| Compound | Symmetry | Theory | Remark | Result |
|---|---|---|---|---|
| TaN (21$\bar{3}$3) twin boundary (WC type) | - | r2SCAN | a lower structure may exist | closest N-N approach 2.76 angstrom; shortest nitrogen-tantalum distance 1.99 angstrom; closest Ta-Ta approach 2.65 angstrom |
| rock-salt ZrN | Fm-3m | rev-vdW-DF2 | - | nearest-neighbour N-N distance 3.238 angstrom; shortest nitrogen-zirconium distance 2.290 angstrom; nearest-neighbour Zr-Zr distance 3.238 angstrom |
| Σ5 (110)/(7-10)[001] asymmetric tilt grain boundary in rock-salt TiN | - | r2SCAN | - | closest N-N approach 2.78 angstrom; shortest nitrogen-titanium distance 1.94 angstrom; closest Ti-Ti approach 2.76 angstrom |